Computed values

r2SCAN meta-GGA predicts that Ga2GeSe (space group I-42d) has a cell volume per atom of 24 Å³/atom.